{"compound": "reaction RuCp(CO)* → Ru(CO)* + (Cp)* on Ru(10-15)", "method": "harmonic transition-state theory on optB88-vdW//rev-vdW-DF2", "remark": "the same calculation in rev-vdW-DF2 missed its lab check on barriers; an adsorbate's ring lies on the surface, and has nearly left its metal", "log10(k1/s⁻¹), forward step, T = 200 °C": 5.7, "log10(k1/s⁻¹), forward step, T = 300 °C": 7.0, "log10(k1/s⁻¹), forward step, T = 400 °C": 8.0}